Calculated properties

FeB-type HfSi [Pnma], +1.5% shear strain between [001] and [010]; DFT (PBEsol); average nearest-neighbor distance 2.561 Å; minimum first-shell distance around Si 2.437 Å; longest Si bond length in the first coordination shell 2.872 Å
Hf3TiN4 [P21/m], biaxial ε∥ = -1.2%, (100) plane; DFT (PBEsol); near-Fermi-level density of states (DOS, window half-width ≈ 0.4 eV) 0.324 states/eV per atom; strain energy 5.765 meV/atom; ⟨σ∥⟩ (tension positive) -6.881 GPa